{"compound": "Mg_Ga substitutional defect near the Al2O3/GaN(0001) interface", "system": "distance from interface 1 0.6 Å, within GaN, (0001) Ga-face in contact with Al2O3", "method": "HSE06", "remark": "one site in one model; shallow levels aren't counted", "energetically favoured charge state with EF at the top of the GaN valence band [e]": 1, "charge state with the lowest formation energy for EF at the CBM of GaN [e]": -1}
{"compound": "alpha-BeO", "system": "silver replacing beryllium", "method": "r2SCAN with HSE06 band edges", "remark": "less sure for a partly filled d or f shell; the host's gap may be too narrow; this method missed its lab check", "E(+/0) - E_VBM [eV]": 1.98, "E_CBM - E(+/0) [eV]": 7.59, "E(0/−) - E_VBM [eV]": 3.15, "E_CBM - E(0/−) [eV]": 6.41}
{"compound": "ferroelectric orthorhombic HfO2", "system": "pair made of titanium replacing hafnium and scandium replacing hafnium, charge 0, spin 1/2, about C1 symmetry, nucleus: O with 3 Hf at 2.13 to 2.21 Å and 1 Ti at 2.28 Å, 2.61 Å from the atom with the most spin", "method": "r2SCAN on HSE06 geometries", "remark": "a lower, rearranged state exists; the electron may be partly the host's own", "quadrupolar coupling constant χ of oxygen-17 [MHz]": -2.46, "N↑ − N↓ in the atom's Voronoi cell [electrons]": 0.040}
{"compound": "TiBr4 adsorbed on Si-terminated C54-TiSi2(111) precovered with 17.6 H per nm²", "system": "1.36 nm² cell", "method": "optB88-vdW//rev-vdW-DF2", "remark": "the same calculation in rev-vdW-DF2 missed its lab check on clean surfaces; the surface itself rearranges; an adsorbed state may be short-lived; the layer has a lower arrangement that the search missed; the search may have missed a lower arrangement of the layer; may include a further rebuilding of the surface", "adsorption energy E_ads (negative = bound) [eV]": -0.64}
{"compound": "pristine AlN (10-10) facet", "system": "surface Al atom (bonded to 3 N, and to O of the adsorbate; level with the adsorbate-free surface's top heavy atom; one of 2 alike) beside reacted hexafluoroacetylacetone (enol) (split into C5H2F5O2 (on Al and N) and F (on Al)), areal coverage of 1.08 per square nanometer", "method": "r2SCAN+rVV10", "remark": "other products may be lower", "min. Al-N bond distance [Å]": 1.83, "longest Al–N bond length [Å]": 1.95, "Al–O bond length to the adsorbate [Å]": 1.83}
{"compound": "SiO2 on pseudomorphic Si0.5Ge0.5(001) with the in-plane lattice constant of Si", "system": "Si dangling bond (backed by two Si and one Ge, a centre of the Pb family) near the interface, 0.9 Å into the Si0.5Ge0.5 from interface 1, total charge 0, reaction: Si-H + H2O → Si-OH + H2", "method": "HSE06 + transition-state theory with a kT/h prefactor", "remark": "one path at one site in one model; not checked against measurements", "log10 k_−1 (k_−1 in s⁻¹, reverse step, ZPE-corrected) at 125 °C": -9.9, "log10 k_−1 (k_−1 in s⁻¹, reverse step, ZPE-corrected) at 400 °C": -0.4}
{"compound": "reaction GeH2(GeH3)-GeH3 + HF2⁻ (Ge-Ge cleavage, aqueous, Ge cluster model)", "system": "1 explicit waters beyond the reactants, c(etchant) = 1 mol/L, direct, no adduct", "method": "r2SCAN-D4/SMD//B3LYP-D4", "remark": "this method missed its lab check; the change with temperature is unreliable; a lower path may exist; with so few waters the barrier may be far off; ωB97M-V's barriers for Ge and SiGe are far above those from measured etch rates", "log10 of the Eyring rate constant per bond (s⁻¹) at 80 °C and 1 M etchant": -9.6}
{"compound": "tetragonal (P42/nmc) phase of Hf0.25Zr0.75O2 doped with Gd on 6.25% of cation sites, with 1.56% of the O sites vacant for charge compensation", "system": "relaxed lattice parameters and positions (zero stress), one Zr23Hf7Gd2O63 SQS, no configurational averaging", "method": "r2SCAN+rVV10", "remark": "this method missed its lab check", "tr(ε^S)/3 (static, relative)": 41.2, "smallest principal value of εr^S (static)": 21.4, "intermediate principal static dielectric constant at constant strain": 46.8, "largest eigenvalue of the static dielectric tensor at fixed strain": 55.5}